Simulation summary

| compound | space group | case | method | remark | result |
|---|---|---|---|---|---|
| CuFeHf$_2$ | P4/mmm | - | MACE-MPA-0 (machine-learned potential) | - | elastic constant C44 32.69 GPa; Poisson's ratio (Hill average) 0.351; longitudinal speed of sound in a polycrystal 3.756 km/s; transverse speed of sound in a polycrystal 1.800 km/s; elastic Debye temperature 237.8 K |
| CoFe$_5$Mn$_2$ | P4mm | - | MEAM (force field) | - | elastic constant C44 110.6 GPa; Poisson's ratio (Hill average) 0.313; longitudinal speed of sound in a polycrystal 5.783 km/s; transverse speed of sound in a polycrystal 3.019 km/s; elastic Debye temperature 442.4 K |
| SrHgAs | P-6m2 | on the lattice of SrAuAs | hybrid DFT (HSE06) | - | elastic constant C44 33.41 GPa |
| Co$_4$Sc$_3$V | P4/mmm | - | SevenNet-0 (machine-learned potential) | - | elastic constant C44 47.43 GPa; Poisson's ratio (Hill average) 0.374; longitudinal speed of sound in a polycrystal 6.084 km/s; transverse speed of sound in a polycrystal 2.732 km/s; elastic Debye temperature 377.8 K |
| BeHg4Se5 | I-4 | - | PET-OMat-S (machine-learned potential) | - | elastic constant C44 26.24 GPa; Poisson's ratio (Hill average) 0.326; longitudinal speed of sound in a polycrystal 3.114 km/s; transverse speed of sound in a polycrystal 1.582 km/s; elastic Debye temperature 175.0 K |
| TiW2TaCo8 | P3m1 | - | MACE-MPA-0 (machine-learned potential) | - | elastic constant C44 65.50 GPa; Poisson's ratio (Hill average) 0.332; longitudinal speed of sound in a polycrystal 5.151 km/s; transverse speed of sound in a polycrystal 2.586 km/s; elastic Debye temperature 373.3 K |
| Ba$_2$BiBr | R-3m | - | SevenNet-l3i5 (machine-learned potential) | - | elastic constant C44 12.39 GPa; Poisson's ratio (Hill average) 0.333; longitudinal speed of sound in a polycrystal 2.313 km/s; transverse speed of sound in a polycrystal 1.158 km/s; elastic Debye temperature 110.9 K |
| Al$_2$CuTi | P4/mmm | lattice fixed to that of TiPtAl$_2$ | MACE-MPA-0 (machine-learned potential) | - | elastic constant C44 73.93 GPa; Poisson's ratio (Hill average) 0.299; longitudinal speed of sound in a polycrystal 5.817 km/s; transverse speed of sound in a polycrystal 3.116 km/s; elastic Debye temperature 417.4 K |
| Ga$_3$GeRh$_4$ | R3 | - | MACE-MPA-0 (machine-learned potential) | - | elastic constant C44 66.81 GPa; Poisson's ratio (Hill average) 0.305; longitudinal speed of sound in a polycrystal 5.057 km/s; transverse speed of sound in a polycrystal 2.681 km/s; elastic Debye temperature 365.9 K |
| Ta$_5$V$_3$ | P4/mmm | - | PET-OMAD-S (machine-learned potential) | - | elastic constant C44 22.42 GPa; Poisson's ratio (Hill average) 0.421; longitudinal speed of sound in a polycrystal 3.906 km/s; transverse speed of sound in a polycrystal 1.441 km/s; elastic Debye temperature 193.6 K |
| ordered Mg$_{0.25}$Hg$_{0.75}$S$_{0.25}$Se$_{0.75}$ | P3m1 | - | DFT (PBEsol) | - | elastic constant C44 11.64 GPa; Poisson's ratio (Hill average) 0.376; longitudinal speed of sound in a polycrystal 3.218 km/s; transverse speed of sound in a polycrystal 1.434 km/s; elastic Debye temperature 159.8 K |
| AlPd$_2$Pt$_2$ | I4/mmm | - | PET-OMat-S (machine-learned potential) | - | elastic constant C44 89.79 GPa; Poisson's ratio (Hill average) 0.342; longitudinal speed of sound in a polycrystal 4.468 km/s; transverse speed of sound in a polycrystal 2.191 km/s; elastic Debye temperature 297.1 K |
| Fe$_3$Pb | P6$_3$/mmc | - | SevenNet-0 (machine-learned potential) | - | elastic constant C44 30.93 GPa; Poisson's ratio (Hill average) 0.368; longitudinal speed of sound in a polycrystal 2.745 km/s; transverse speed of sound in a polycrystal 1.254 km/s; elastic Debye temperature 172.9 K |
| BeGeNa$_2$Sb$_2$ | P3m1 | - | PET-OMAD-S (machine-learned potential) | - | elastic constant C44 8.76 GPa; Poisson's ratio (Hill average) 0.267; longitudinal speed of sound in a polycrystal 3.676 km/s; transverse speed of sound in a polycrystal 2.074 km/s; elastic Debye temperature 234.3 K |
| Bi$_2$PdPtTm$_2$ | P-4m2 | - | PET-OMat-S (machine-learned potential) | - | elastic constant C44 45.28 GPa; Poisson's ratio (Hill average) 0.290; longitudinal speed of sound in a polycrystal 3.453 km/s; transverse speed of sound in a polycrystal 1.878 km/s; elastic Debye temperature 213.5 K |
| FeSi$_5$ | I4/mcm | lattice fixed to that of FeGa$_5$ | DFT (PBEsol) | - | elastic constant C44 -4.77 GPa; largest spin moment on one atom 1.131 μB |
| Co$_6$N | P-31m | - | MACE-MPA-0 (machine-learned potential) | - | elastic constant C44 80.63 GPa; Poisson's ratio (Hill average) 0.290; longitudinal speed of sound in a polycrystal 5.882 km/s; transverse speed of sound in a polycrystal 3.198 km/s; elastic Debye temperature 491.5 K |
| AlCoFe | P3m1 | - | PET-OMat-S (machine-learned potential) | - | elastic constant C44 88.81 GPa; Poisson's ratio (Hill average) 0.261; longitudinal speed of sound in a polycrystal 6.715 km/s; transverse speed of sound in a polycrystal 3.819 km/s; elastic Debye temperature 559.7 K |
| Na$_2$S$_4$SnZn | I-42m | - | PET-MAD-S 1.6 (machine-learned potential) | - | elastic constant C44 3.96 GPa; Poisson's ratio (Hill average) 0.397 |
| La2Ru3CoAl4 | P-4m2 | - | PET-OMat-S (machine-learned potential) | - | elastic constant C44 19.86 GPa; Poisson's ratio (Hill average) 0.359; longitudinal speed of sound in a polycrystal 4.593 km/s; transverse speed of sound in a polycrystal 2.151 km/s; elastic Debye temperature 270.3 K |
| CsCl-type BiTh | - | - | hybrid DFT (HSE06) | - | elastic constant C44 31.39 GPa; Poisson's ratio (Hill average) 0.337; longitudinal speed of sound in a polycrystal 3.143 km/s; transverse speed of sound in a polycrystal 1.560 km/s; elastic Debye temperature 167.4 K |
| CuSeTl | P6$_3$/mmc | - | WC | doubtful: differences from other cells or methods may come from unequal k-meshes, smearings or other settings | elastic constant C44 19.20 GPa |
| CdHg$_2$SeTe$_2$ | P3m1 | - | vdW-DF3-opt2 | - | elastic constant C44 10.46 GPa; Poisson's ratio (Hill average) 0.367; longitudinal speed of sound in a polycrystal 2.847 km/s; transverse speed of sound in a polycrystal 1.305 km/s; elastic Debye temperature 135.6 K |
| Cd$_5$Se$_4$Te$_2$Zn | P3m1 | - | PET-OMat-S+D3(BJ) (machine-learned potential) | - | elastic constant C44 12.13 GPa; Poisson's ratio (Hill average) 0.364; longitudinal speed of sound in a polycrystal 3.401 km/s; transverse speed of sound in a polycrystal 1.573 km/s; elastic Debye temperature 170.5 K |
| Cd$_2$S$_7$Zn$_5$ | R3m | - | Stillinger-Weber (force field) | - | elastic constant C44 27.05 GPa; Poisson's ratio (Hill average) 0.322; longitudinal speed of sound in a polycrystal 5.366 km/s; transverse speed of sound in a polycrystal 2.748 km/s; elastic Debye temperature 331.5 K |
| AuCa$_2$IO$_2$ | R-3m | - | MACE-MPA-0 (machine-learned potential) | - | elastic constant C44 16.63 GPa; Poisson's ratio (Hill average) 0.327; longitudinal speed of sound in a polycrystal 3.961 km/s; transverse speed of sound in a polycrystal 2.007 km/s; elastic Debye temperature 238.8 K |
| AgNi$_2$Sb | P4/mmm | - | PET-OMat-S (machine-learned potential) | - | elastic constant C44 51.05 GPa; Poisson's ratio (Hill average) 0.383; longitudinal speed of sound in a polycrystal 4.151 km/s; transverse speed of sound in a polycrystal 1.807 km/s; elastic Debye temperature 246.6 K |
| Fe2Pt3Ni2 | R3m | - | EAM (force field) | - | elastic constant C44 49.83 GPa; Poisson's ratio (Hill average) 0.371; longitudinal speed of sound in a polycrystal 4.114 km/s; transverse speed of sound in a polycrystal 1.863 km/s; elastic Debye temperature 267.7 K |
| ScInSe2 | R3m | - | PET-OMAD-S (machine-learned potential) | - | elastic constant C44 22.85 GPa; Poisson's ratio (Hill average) 0.275; longitudinal speed of sound in a polycrystal 3.668 km/s; transverse speed of sound in a polycrystal 2.044 km/s; elastic Debye temperature 234.2 K |
| LiICl2 | P63/mmc | - | MACE-MPA-0 (machine-learned potential) | - | elastic constant C44 6.76 GPa; Poisson's ratio (Hill average) 0.326; longitudinal speed of sound in a polycrystal 3.541 km/s; transverse speed of sound in a polycrystal 1.798 km/s; elastic Debye temperature 198.6 K |
| Ni6CuCo | P4/mmm | - | MACE-MPA-0 (machine-learned potential) | - | elastic constant C44 131.6 GPa; Poisson's ratio (Hill average) 0.296; longitudinal speed of sound in a polycrystal 6.088 km/s; transverse speed of sound in a polycrystal 3.275 km/s; elastic Debye temperature 488.9 K |
| AlVW | P3m1 | - | MACE-MPA-0 (machine-learned potential) | - | elastic constant C44 59.58 GPa; Poisson's ratio (Hill average) 0.341; longitudinal speed of sound in a polycrystal 5.705 km/s; transverse speed of sound in a polycrystal 2.801 km/s; elastic Debye temperature 382.4 K |